Calculated properties

| Compound | Symmetry | System | Functional | Remark | Length of the most stretched B–N bond at 11.6% tensile strain [Å] | Length of the most stretched B–N bond at 12.8% tensile strain [Å] | Length of the most stretched B–N bond at 13.4% tensile strain [Å] | Length of the most stretched B–N bond at 13.8% tensile strain [Å] | Length of the most stretched B–N bond at 14.1% tensile strain [Å] |
|---|---|---|---|---|---|---|---|---|---|
| AlN | P63mc | ordered alloy with B on 1 of 8 Al sites, wurtzite structure, neutral Al7BN8 cell of symmetry P3m1, in tension along [0001], other stresses relaxed | DFT (r2SCAN) | the structure may change to another form before the highest stress | 2.784 | 3.017 | 3.132 | 3.208 | 2.992 |